Simulation summary

monoclinic Ba2S5O in #5 | DD-PBE0 | calculated electronic band gap: 2.46 eV
rhombohedral zinc telluride in #166, ultrathin sheet, layer count 1 | mTASK | calculated electronic band gap: 1.93 eV [experimental value: bulk ZnTe (cubic, F-43m): band gap 2.25 eV (300 K)]